- AuRaSeF in P4/nmm, tetragonal: PBEsol (remark: doubtful: the gap is so narrow that the bands may be inverted) reciprocal of the direction-averaged inverse hole effective mass 0.234 mₑ
- IrHfLiSi in F-43m, cubic: mTASK reciprocal of the direction-averaged inverse hole effective mass 0.630 mₑ
- Al2La2TeSe3 in Pm, monoclinic: optPBE-vdW reciprocal of the direction-averaged inverse hole effective mass 0.338 mₑ
- ScYS3 in C2/m, monoclinic: LDA reciprocal of the direction-averaged inverse hole effective mass 0.958 mₑ
- Al2GaIn3P6 in Pmm2, orthorhombic: r2SCAN reciprocal of the direction-averaged inverse hole effective mass 0.257 mₑ, G_Hill 42.67 GPa, isotropic Young's modulus in the Voigt–Reuss–Hill (VRH) scheme 108.4 GPa, Poisson's ratio ν_H in the Hill approximation 0.270, hardness (Vickers, empirical estimate) 6.444 GPa
- Ba2SeH2 in I4/mmm, tetragonal: PBEsol reciprocal of the direction-averaged inverse hole effective mass 1.461 mₑ, G_Hill 18.56 GPa, isotropic Young's modulus in the Voigt–Reuss–Hill (VRH) scheme 47.84 GPa, elastic stiffness coefficient c11 79.80 GPa, elastic stiffness coefficient c12 14.95 GPa
- Bi2Al2Sr in P63/mmc, hexagonal: TASK reciprocal of the direction-averaged inverse hole effective mass 0.134 mₑ
- Rb2PdF3Br in Amm2: optB88-vdW (remark: doubtful) reciprocal of the direction-averaged inverse hole effective mass 2.442 mₑ
- RbLi2As in Fm-3m: r2SCAN reciprocal of the direction-averaged inverse hole effective mass 0.308 mₑ
- Ba3P2O2S6 in P-3m1: r2SCAN+rVV10 (remark: doubtful) reciprocal of the direction-averaged inverse hole effective mass 0.758 mₑ
- ZrBi2SrO6 in R3, rhombohedral: PBEsol (remark: doubtful) reciprocal of the direction-averaged inverse hole effective mass 2.650 mₑ
- Hg2Cd2MgS5 in Imm2, orthorhombic: LDA reciprocal of the direction-averaged inverse hole effective mass 0.208 mₑ
- BaSr2NiSi2O8 in P-3m1: r2SCAN+rVV10 reciprocal of the direction-averaged inverse hole effective mass 3.569 mₑ, largest local spin magnetic moment μ_spin 1.736 μB
- SrBa2S3 in Immm, orthorhombic: r2SCAN reciprocal of the direction-averaged inverse hole effective mass 0.613 mₑ
- Zn2Sn2SbP3 in C2: optB88-vdW (remark: doubtful: the gap is so narrow that the bands may be inverted) reciprocal of the direction-averaged inverse hole effective mass 0.064 mₑ
- Cd2Na2F4BrCl in I4mm, tetragonal: r2SCAN (remark: doubtful) reciprocal of the direction-averaged inverse hole effective mass 2.183 mₑ
- Ga3AlMg4As4O4 in P1, triclinic: HSE06 reciprocal of the direction-averaged inverse hole effective mass 1.677 mₑ, mixing enthalpy with respect to Pca21 MgGaAsO and Pca21 MgAlAsO 0.381 meV atom⁻¹
- LaH2I in P-3m1: LDA reciprocal of the direction-averaged inverse hole effective mass 1.085 mₑ, G_Hill 19.75 GPa, isotropic Young's modulus in the Voigt–Reuss–Hill (VRH) scheme 49.85 GPa, elastic stiffness coefficient c11 105.2 GPa, elastic stiffness coefficient c12 31.16 GPa
- MgSr2P2 in Cmc21, orthorhombic: r2SCAN reciprocal of the direction-averaged inverse hole effective mass 0.643 mₑ
- Zn3Mg2S4Se in I-4m2, tetragonal: PBEsol (remark: doubtful) reciprocal of the direction-averaged inverse hole effective mass 0.467 mₑ
- Sr2Sn4Te5S in C2/m: SOGGA reciprocal of the direction-averaged inverse hole effective mass 0.110 mₑ
- CdHg4Zn3Te8 in P3m1: r2SCAN+D4 (remark: doubtful: the gap is so narrow that the bands may be inverted) reciprocal of the direction-averaged inverse hole effective mass 0.084 mₑ
- Pb3Mg2S4Se in R3m, rhombohedral: r2SCAN reciprocal of the direction-averaged inverse hole effective mass 0.815 mₑ
- Mg7CaSe8 in F-43m, cubic: r2SCAN (remark: doubtful) reciprocal of the direction-averaged inverse hole effective mass 0.957 mₑ
- NaKRbP in P63mc, hexagonal: r2SCAN reciprocal of the direction-averaged inverse hole effective mass 1.108 mₑ
- MgInNO in Pmc21: r2SCAN (remark: doubtful) reciprocal of the direction-averaged inverse hole effective mass 1.547 mₑ
- Ca2AuP in Fm-3m: PBEsol (remark: doubtful: the gap is so narrow that the bands may be inverted) reciprocal of the direction-averaged inverse hole effective mass 0.077 mₑ
- Cu2YLaO2Te2 in P4mm, tetragonal: PBEsol reciprocal of the direction-averaged inverse hole effective mass 0.388 mₑ, G_Hill 18.79 GPa, isotropic Young's modulus in the Voigt–Reuss–Hill (VRH) scheme 52.24 GPa, elastic stiffness coefficient c11 161.0 GPa, elastic stiffness coefficient c12 47.62 GPa
- Ag6As2O6SeS in R3: r2SCAN+D3(BJ) reciprocal of the direction-averaged inverse hole effective mass 0.775 mₑ
- AlInO3 in C2/m, monoclinic: rVV10 (remark: doubtful) reciprocal of the direction-averaged inverse hole effective mass 2.661 mₑ
- Sn3PbS8 in R-3: rev-vdW-DF2 (remark: doubtful: the gap is so narrow that the bands may be inverted) reciprocal of the direction-averaged inverse hole effective mass 0.199 mₑ
- GaScRb2Br6 in R-3, rhombohedral: PBEsol (remark: doubtful) reciprocal of the direction-averaged inverse hole effective mass 0.745 mₑ